DFT results

cesium silver arsenide (Cs2AgAs) (Cmcm) was studied in r2SCAN, where its ΔHf equals -0.49 eV/atom.
As4B2Ga3N (R3m) was studied in MACE-MPA-0 (machine-learned potential), where its ΔHf equals 0.05 eV/atom.
MgTiPd2 intermetallic (Fm-3m) was studied in rSCAN, where its ΔHf equals -0.63 eV/atom.
Al4AsP2Sb (Amm2) was studied in vdW-DF-cx (remark: doubtful: it includes the strain energy of another functional's geometry), where its ΔHf equals -0.40 eV/atom.